Computed values

interstitial H near the interface of SiO2 with the ±c faces of 4H-SiC (0.3 Å into the amorphous SiO2 from interface 2, the C face, (000-1), of 4H-SiC against SiO2, bonded to 1 C + 1 Si at charge +1, bonded to 1 Si at charge -1) was studied in HSE (remark: one site in one model; this method missed its lab check), where its thermodynamic transition level ε(+1/0) relative to the 4H-SiC valence band maximum equals 1.65 eV, its (+1/0) level below EC of 4H-SiC equals 1.49 eV, its Et − Ev (+1/0), a-SiO2 equals 3.98 eV and its energy from the +1/0 transition level up to the amorphous SiO2 CBM equals 3.49 eV.

Within transition-state theory with Eckart tunneling on PW6B95-D3(BJ)//ωB97X-D3(BJ), the gas-phase reaction Al(CH3)3 + SiF(OH)(OSiH3)2 → Al(OSiF(OSiH3)2)(CH3)2 + CH4 (second reactant: a molecular model of a silanol beside a fluoride; surface modeled: silica) (remark: not checked against measurements; overstated, as the saddle lies below the reactants) is found to have a log10 of the bimolecular rate constant in cm³/(molecule·s) at 100 °C (high-pressure limit) of -12.5, a log10 of the bimolecular rate constant in cm³/(molecule·s) at 200 °C (high-pressure limit) of -13.3, a log10 of the bimolecular rate constant in cm³/(molecule·s) at 300 °C (high-pressure limit) of -13.8 and a log10 of the bimolecular rate constant in cm³/(molecule·s) at 400 °C (high-pressure limit) of -14.1.

Within r²SCAN with half a core hole, an O atom (neighbours Ga at 1.95 Å (which has 4 O), Zn at 2.04 Å (4 O), Zn at 2.07 Å (5 O), In at 2.10 Å (5 O)) in amorphous-phase InGaZnO4 (defect-free, melt-quenched sample 1, broadened by 1 eV, energy scale aligned to the experimental peak of ZnO) (remark: not checked against measurements; a learned potential made the glass) is found to have an O K-edge absorption intensity at the top of peak 1 of 2 (as a cross section) of 1.01 Mb and an O K-edge absorption cross section at the 2nd of 2 peaks of 1.23 Mb.

Within scalar-relativistic ωB97M-V, a two-atom system of uncharged Kr and Ru in free space (lowest state found, head-on (180° c.m. scattering), c.m. energies) (remark: not checked against measurements) is found to have a r_min at 1000 eV of 0.647 Å and a r_min at 3000 eV of 0.4639 Å.